Calculated properties

Calculations on He_i in Ti5O (C2/c, #15) with DFT (r2SCAN) yield a binding energy of a single interstitial He atom of -2.82 eV, a ΔV on adding one He atom of 5.7 Å³ and a total magnetic moment of the cell with one extra He atom relative to the pristine cell of 0.00 Bohr magnetons.
With DFT (r2SCAN), we obtain for interstitial He in Th7Co4Ge3Si6 (P-6) a binding energy of a single interstitial He atom of -0.84 eV, a ΔV on adding one He atom of 4.0 Å³ and a total magnetic moment of the cell with one extra He atom relative to the pristine cell of 0.04 Bohr magnetons.
With DFT (r2SCAN), we obtain for He_i in Hf3N4 (C2/c, #15) a binding energy of a single interstitial He atom of -0.64 eV, a ΔV on adding one He atom of 1.9 Å³ and a total magnetic moment of the cell with one extra He atom relative to the pristine cell of 0.00 Bohr magnetons.
With DFT (r2SCAN), we obtain for interstitial He in rock-salt SrO (Fm-3m) a binding energy of a single interstitial He atom of -1.19 eV, a ΔV on adding one He atom of 5.1 Å³ and a total magnetic moment of the cell with one extra He atom relative to the pristine cell of 0.00 Bohr magnetons.